compound, case, functional, remark, initial-state O 1s binding-energy shift (relative to its element's mean in the defect-free film) [eV], initial-state O 1s binding-energy shift (relative to the same atom without the defect) [eV]
low-density amorphous structure of InGaZnO4 at 4.75 grams per cubic centimetre, "O atom (bonded to 1 In, 1 Ga and 1 Zn; 3.44 Å from the defect) at interstitial H (charge -1; as H on metal; nearest metals In at 1.8 Å, Ga at 3.0 Å, Ga at 3.0 Å, In at 3.0 Å and Zn at 3.1 Å)", r²SCAN, "not checked against measurements; a learned potential made the glass; usually not the lowest form at this charge; without the cell's charged background, about 0.2 eV higher per unit of positive charge; with the core hole its sign may differ", -0.47, -0.08